Simulation summary

H₂O(ads) → OH(ads) + H(ads) on Me-amd-precovered (2.4 nm⁻²) Ru(101̄5) (1.69 nm² cell, Me-amd: N,N'-dimethylacetamidinate) was studied in rev-vdW-DF2 (remark: this method missed its lab check on clean surfaces' barriers; the clean surface's cell may differ in width), where its transition-state energy relative to that on the clean surface, both referenced to the gas phase equals 0.34 eV.
Within RPBE//rev-vdW-DF2, the reaction H2* → 2 H* on Ir(111) precovered with 2.5 Me-amd per nm² (1.61 nm² cell, Me-amd: N,N'-dimethylacetamidinate) (remark: the saddle is mainly another motion than the bond's breaking; the clean surface's cell may differ in width; the clean surface's value is doubtful) is found to have a transition-state energy relative to that on the clean surface, both referenced to the gas phase of 0.02 eV.
Within r²SCAN+rVV10//rev-vdW-DF2, the dissociation of adsorbed MoBr₄ into adsorbed MoBr₃ and Br on CO-precovered Mo(110) (10.7 CO per nm²) (slab area 1.12 × 10⁻¹⁴ cm² per cell) (remark: the same calculation in rev-vdW-DF2 missed its lab check on clean surfaces' barriers; the clean surface's value is doubtful; it binds differently on the clean surface) is found to have a transition-state energy relative to that on the clean surface, both referenced to the gas phase of 5.25 eV.
Within r²SCAN+rVV10//rev-vdW-DF2, the dissociation of adsorbed (CH₃)₂NNH₂ to adsorbed CH₃N(CH₂)NH₂ and H on Rh(111) with 1.9 preadsorbed acetylacetonate ligands per nm² (1.57 nm² cell, acac: acetylacetonate) (remark: the same calculation in rev-vdW-DF2 missed its lab check on clean surfaces' barriers; the barrier may be too high, as the path starts above the reactants' lowest state; the slab's lower magnetic state isn't used; the clean surface's cell may differ in width) is found to have a transition-state energy relative to that on the clean surface, both referenced to the gas phase of 0.13 eV.